Computed values

rubidium hydride (P6₃/mmc, hexagonal) was studied in a calculation of effective masses (r²SCAN on HSE06's structure, without spin-orbit coupling), where its hole mass in the lightest direction equals 0.50 mₑ, its hole mass in the heaviest direction equals 5.51 mₑ, its holes' distance to the next band at their edge equals 1.85 eV, its electrons' least distance to the next band, among the states near their edge equals 2.78 eV and its holes' least distance to the next band, among the states near their edge equals 1.24 eV.
Within a calculation of effective masses (r²SCAN on HSE06's structure, without spin-orbit coupling), In2AsSeBr (Cmc21) is found to have a hole mass in the lightest direction of 0.32 mₑ, a hole mass in the heaviest direction of 13.03 mₑ, a holes' distance to the next band at their edge of 0.12 eV, an electrons' least distance to the next band, among the states near their edge of 0.64 eV, a holes' least distance to the next band, among the states near their edge of 0.03 eV and a mean mass of the heavier carrier in r2SCAN of 0.88 mₑ.